First-principles data

Formula; Symmetry; Theory; Result
Pt5CuZn4; P4/mmm; r2SCAN; "mean Bader basin volume (Pt) 18.0 Å³; mean Bader basin volume (Cu) 10.2 Å³; mean Bader basin volume (Zn) 10.0 Å³"
LaPd12; I4/mmm; r2SCAN; "mean Bader basin volume (La) 20.3 Å³; mean Bader basin volume (Pd) 16.3 Å³"